FeGa4 (Im-3m, #229) | r2SCAN | volume: 17 Å³ per atom
Fm-3m Mg2Si(110) on R-3m RbHoSe2(10-14) | r²SCAN+rVV10 | work of separation: 0.802 J/m² | shortest distance across: 2.71 Å | interface dipole: 1.50 eV
TiS2(0001) [P-3m1]/La2O2Se(0001) [P-3m1] | r²SCAN+rVV10 with HSE06 band edges | valence offset (film less substrate): -0.300 eV | conduction offset (film less substrate): -2.95 eV
Fe3Co2Al3 (R3m, #160) | r2SCAN | calculated band gap: 0.0 eV
Fm-3m CaF2(110) on P21/c La2Si2O7(011) | r²SCAN+rVV10 with HSE06 band edges | valence offset (film less substrate): -2.78 eV | conduction offset (film less substrate): -0.233 eV
LaInO3(100)/Ag(111) interface | r²SCAN+rVV10 (remark: this method failed a lab check: a work of adhesion's change between two substrates) | work of separation: 1.00 J/m² | work of adhesion (at most twice the metal's surface energy): 1.00 J/m² | contact angle: 101 degrees
LaSe(100) [Fm-3m] on Si3N4(10-10) [P63/m] | r²SCAN+rVV10 | shortest distance across: 2.34 Å | interface dipole: -2.45 eV
AlxGa1−xN (x = 0.3125)/AlxGa1−xN (x = 0.4375) on a (0001) GaN substrate | HSE06+SOC (remark: this method failed a lab check: barrier for holes) | hole barrier from the first layer into the second: 0.0407 eV
Pm-3m YPt3(110) on Pmn21 Ag3PS4(100) | r²SCAN+rVV10 | shortest distance across: 2.23 Å | interface dipole: 0.373 eV
RuSi(110) [P213]/ScAlN2(110) [Pmc21] [wurtzite (10-10)], fit 2 | r²SCAN+rVV10 with HSE06 band edges | valence offset (film less substrate): 2.21 eV | conduction offset (film less substrate): -1.31 eV
GdGaO3(001) [Pnma] with a FePt(100) [P4/mmm] overlayer | r²SCAN+rVV10 with HSE06 band edges (remark: this method failed a lab check: a barrier's change between two metals on one substrate; 4f levels left out) | electron barrier: 2.28 eV | hole barrier: 3.54 eV
R-3m Pt3Te4(0001) on P4/mbm YB4(100) | r²SCAN+rVV10 | work of separation: 1.78 J/m² | shortest distance across: 2.21 Å | contact potential: 0.963 eV